DFT results

We ran r²SCAN+rVV10 on Li3AlBr6 in R3 and found that its mass density is 3.84 g/cm3, its signed distance to the hull of all other phases (positive above) is 47 meV/atom and its E_coh is 3.26 eV per atom.
We ran r²SCAN+rVV10 on rhombohedral CoSn3PO4 in R3m and found that its mass density is 6.64 g/cm3, its signed distance to the hull of all other phases (positive above) is 4 meV/atom and its E_coh is 4.83 eV per atom.
We ran r²SCAN+rVV10 on orthorhombic K3SbS4 and found that its mass density is 2.69 g/cm3, its signed distance to the hull of all other phases (positive above) is -42 meV/atom and its E_coh is 3.31 eV per atom.
When hexagonal ThRhP in P6_3/mmc is calculated with PBEsol, the mass density is 10.59 g/cm3 and the DOS(EF) is 0.48 per eV per atom.
When orthorhombic KSe in Immm is calculated with r²SCAN+rVV10, the mass density is 2.74 g/cm3, the signed distance to the hull of all other phases (positive above) is 34 meV/atom and the E_coh is 2.89 eV per atom.
When hexagonal La2IBr in P-6m2 is calculated with r²SCAN+rVV10, the mass density is 6.61 g/cm3 and the E_coh is 4.29 eV per atom.
We ran r2SCAN on tetragonal SrPd2Ge2 in I4/mmm and found that its mass density is 7.44 g/cm3, its signed distance to the hull of all other phases (positive above) is -30 meV/atom, its E_coh is 4.28 eV per atom and its DOS(EF) is 0.53 per eV per atom.
When cubic TaNb6Bi in Pm-3 is calculated with r2SCAN, the mass density is 10.44 g/cm3, the signed distance to the hull of all other phases (positive above) is -15 meV/atom, the E_coh is 6.15 eV per atom and the DOS(EF) is 0.48 per eV per atom.
When triclinic TaWO5(ClO2) in P-1 is calculated with r²SCAN+rVV10, the mass density is 6.05 g/cm3, the signed distance to the hull of all other phases (positive above) is 115 meV/atom and the E_coh is 5.74 eV per atom.
We ran r²SCAN+rVV10 on trigonal Cs2PdC2 in P-3m1 and found that its mass density is 4.59 g/cm3, its signed distance to the hull of all other phases (positive above) is -9 meV/atom and its E_coh is 4.33 eV per atom.
When cubic Li12BaHg in Fm-3c is calculated with r2SCAN, the mass density is 2.08 g/cm3 and the E_coh is 1.61 eV per atom.
We ran r2SCAN on MgNiGe in P4/nmm and found that its mass density is 5.54 g/cm3, its signed distance to the hull of all other phases (positive above) is 28 meV/atom, its E_coh is 3.75 eV per atom and its DOS(EF) is 0.56 per eV per atom.
We ran rev-vdW-DF2 on trigonal PbThI6 in P312 and found that its mass density is 5.51 g/cm3 and its signed distance to the hull of all other phases (positive above) is 13 meV/atom.
When CuAsP in P21/c is calculated with r2SCAN, the mass density is 5.33 g/cm3, the signed distance to the hull of all other phases (positive above) is 51 meV/atom and the E_coh is 3.43 eV per atom.
When AcBiTe4 in P4/nmm is calculated with r²SCAN+rVV10, the mass density is 7.91 g/cm3, the signed distance to the hull of all other phases (positive above) is 62 meV/atom, the E_coh is 3.63 eV per atom and the DOS(EF) is 0.31 per eV per atom.
We ran r²SCAN+rVV10 on rhombohedral LiPaO3 in R3c and found that its mass density is 7.31 g/cm3, its signed distance to the hull of all other phases (positive above) is 25 meV/atom and its E_coh is 6.75 eV per atom.